We ran r2SCAN on CuBS2 [No. 122] (under uniaxial strain of +1% in the [110] direction, other dimensions fixed) and found that its mean distance to the nearest neighbour is 2.030 Å, its shortest distance from S to its first shell of neighbours is 1.951 Å and its longest distance from S to its first shell of neighbours is 1.957 Å.
We ran HSE06 on Ti2LaKO6 [No. 44] (in the unit cell of KLaSn2O6) and found that its mean distance to the nearest neighbour is 1.998 Å and its mean distance from the Ti site to its 6 nearest neighbours is 2.037 Å.
When AuCaF5 [No. 2] ((001) in-plane biaxial strain of +1%, no out-of-plane cell relaxation) is calculated with r2SCAN, the mean distance to the nearest neighbour is 1.996 Å, the shortest distance from F to its first shell of neighbours is 1.925 Å and the longest distance from F to its first shell of neighbours is 2.166 Å.
When Au6Cs2Se3S [No. 8] (in the unit cell of Fr2Au6Se3S) is calculated with PBEsol, the mean distance to the nearest neighbour is 2.609 Å and the mean distance from the Cs site to its 18 nearest neighbours is 3.995 Å.
We ran r2SCAN on ZrLiRbF6 [No. 149] (in the unit cell of CsLiZrF6) and found that its mean distance to the nearest neighbour is 2.132 Å and its mean distance from the Rb site to its 6 nearest neighbours is 2.970 Å.
When ZnLa2Si [No. 225] (in the unit cell of La2AgSi) is calculated with r2SCAN, the mean distance to the nearest neighbour is 3.260 Å and the mean distance from the Zn site to its 8 nearest neighbours is 3.260 Å.
We ran r2SCAN on hexagonal NbB2 (+1.2% shear deformation between [11-20] and [0001]) and found that its mean distance to the nearest neighbour is 2.004 Å, its shortest distance from Nb to its first shell of neighbours is 2.430 Å and its longest distance from Nb to its first shell of neighbours is 2.456 Å.
When kesterite ZnCu2GeS4 ((100) in-plane biaxial strain of +3%, no out-of-plane cell relaxation) is calculated with HSE06, the mean distance to the nearest neighbour is 2.312 Å, the shortest distance from S to its first shell of neighbours is 2.268 Å and the longest distance from S to its first shell of neighbours is 2.396 Å.
We ran HSE06 on Ba2Ag2SeTeH2 [P4mm] (on the lattice of Ba2Ag2SeTeF2) and found that its mean distance to the nearest neighbour is 2.753 Å and its mean distance from the H site to its 4 nearest neighbours is 2.683 Å.
When In3Ni3Rh3ScY2 [No. 44] ((010) in-plane biaxial strain of +1%, no out-of-plane cell relaxation) is calculated with r2SCAN, the mean distance to the nearest neighbour is 2.752 Å, the shortest distance from Rh to its first shell of neighbours is 2.693 Å and the longest distance from Rh to its first shell of neighbours is 3.458 Å.
When Zn2SnTl2Te4 [No. 12] (in the unit cell of Cs2SnZn2Te4) is calculated with HSE06, the mean distance to the nearest neighbour is 2.904 Å and the mean distance from the Tl site to its 14 nearest neighbours is 4.073 Å.
We ran r2SCAN on VMo2C2 [No. 166] (in the unit cell of Ta2VC2) and found that its mean distance to the nearest neighbour is 2.127 Å and its mean distance from the Mo site to its 3 nearest neighbours is 2.118 Å.
When GaIn3Sc4Sr4 [No. 107] (under uniaxial strain of +2% in the [110] direction, other dimensions fixed) is calculated with PBEsol, the mean distance to the nearest neighbour is 3.029 Å, the shortest distance from In to its first shell of neighbours is 2.936 Å and the longest distance from In to its first shell of neighbours is 3.664 Å.
We ran HSE06 on MnBaSO [No. 11] ((010) in-plane biaxial strain of +2%, no out-of-plane cell relaxation) and found that its mean distance to the nearest neighbour is 2.352 Å, its shortest distance from Mn to its first shell of neighbours is 1.989 Å and its longest distance from Mn to its first shell of neighbours is 1.989 Å.
We ran r2SCAN on Ga4BP5 [No. 82] (in the unit cell of Ga4BAs5) and found that its mean distance to the nearest neighbour is 2.261 Å and its mean distance from the P site to its first shell of neighbours is 2.261 Å.
When Li2MgBr4 [Cmmm] (+1.5% shear strain between [100] and [001]) is calculated with HSE06, the mean distance to the nearest neighbour is 2.685 Å, the shortest distance from Li to its first shell of neighbours is 2.730 Å and the longest distance from Li to its first shell of neighbours is 2.772 Å.
We ran r2SCAN+rVV10 on SnI2 [P3m1] (+3.38% shear strain between [0001] and [1-100]) and found that its mean distance to the nearest neighbour is 3.177 Å, its shortest distance from I to its first shell of neighbours is 3.171 Å and its longest distance from I to its first shell of neighbours is 3.195 Å.
We ran r2SCAN on Zn2Li2RbCsO4 [No. 21] (under uniaxial strain of +2% in the [001] direction, other dimensions fixed) and found that its mean distance to the nearest neighbour is 2.241 Å, its shortest distance from Cs to its first shell of neighbours is 3.219 Å and its longest distance from Cs to its first shell of neighbours is 3.840 Å.
When Al3InP2As2 [No. 25] (in the unit cell of GaAl3P2As2) is calculated with r2SCAN, the mean distance to the nearest neighbour is 2.387 Å and the mean distance from the In site to its 4 nearest neighbours is 2.521 Å.
We ran r2SCAN+rVV10 on 3R graphite (C) (under uniaxial strain of +2% in the [11-20] direction, other dimensions fixed) and found that its mean distance to the nearest neighbour is 1.421 Å, its shortest distance from C to its first shell of neighbours is 1.421 Å and its longest distance from C to its first shell of neighbours is 1.437 Å.
We ran r2SCAN on Ru3CN2 [No. 38] (in the unit cell of Ta3CN2) and found that its mean distance to the nearest neighbour is 1.952 Å and its mean distance from the Ru site to its first shell of neighbours is 2.167 Å.
When Sn2AsS [No. 166] (under uniaxial strain of -3.6% in the [11-20] direction, other dimensions fixed) is calculated with PBEsol, the mean distance to the nearest neighbour is 2.804 Å, the shortest distance from Sn to its first shell of neighbours is 2.802 Å and the longest distance from Sn to its first shell of neighbours is 2.885 Å.
We ran r2SCAN on Zn3Ag [No. 139] (in the unit cell of PdZn3) and found that its mean distance to the nearest neighbour is 2.618 Å and its mean distance from the Ag site to its 12 nearest neighbours is 2.701 Å.
When PtRuCuAl [P42/mmc] (on the lattice of PtAgCuAl) is calculated with PBEsol, the mean distance to the nearest neighbour is 2.676 Å and the mean distance from the Ru site to its 12 nearest neighbours is 2.723 Å.
When Sn2P2Te5 [No. 164] (in the unit cell of Ge2P2Te5) is calculated with r2SCAN+rVV10, the mean distance to the nearest neighbour is 2.867 Å and the mean distance from the Sn site to its 6 nearest neighbours is 3.048 Å.
When tetragonal PtS (under uniaxial strain of +2% in the [100] direction, other dimensions fixed) is calculated with r2SCAN, the mean distance to the nearest neighbour is 2.332 Å, the shortest distance from Pt to its first shell of neighbours is 2.329 Å and the longest distance from Pt to its first shell of neighbours is 2.341 Å.
We ran r2SCAN on Nb2SiC [No. 194] (in the unit cell of Nb2GaC) and found that its mean distance to the nearest neighbour is 2.356 Å and its mean distance from the Si site to its 12 nearest neighbours is 2.963 Å.
We ran r2SCAN on Ga2MgO4 [No. 63] (in the unit cell of MgAl2O4) and found that its mean distance to the nearest neighbour is 1.915 Å and its mean distance from the Ga site to its 6 nearest neighbours is 1.943 Å.
When FeB [No. 187] ((11-20) in-plane biaxial strain of +2.25%, no out-of-plane cell relaxation) is calculated with r2SCAN, the mean distance to the nearest neighbour is 2.053 Å, the shortest distance from Fe to its first shell of neighbours is 2.053 Å and the longest distance from Fe to its first shell of neighbours is 2.063 Å.
We ran r2SCAN on AlGa2BP4 [No. 160] (in the unit cell of Ga2AlBAs4) and found that its mean distance to the nearest neighbour is 2.292 Å and its mean distance from the P site to its first shell of neighbours is 2.368 Å.
When B4PAs2Sb [No. 160] ((11-20) in-plane biaxial strain of +1%, no out-of-plane cell relaxation) is calculated with HSE06, the mean distance to the nearest neighbour is 2.061 Å, the shortest distance from P to its first shell of neighbours is 1.942 Å and the longest distance from P to its first shell of neighbours is 2.087 Å.
We ran PBEsol on SnCd2SiN4 [No. 82] (in the unit cell of Zn2SnSiN4) and found that its mean distance to the nearest neighbour is 1.838 Å and its mean distance from the Cd site to its 4 nearest neighbours is 2.123 Å.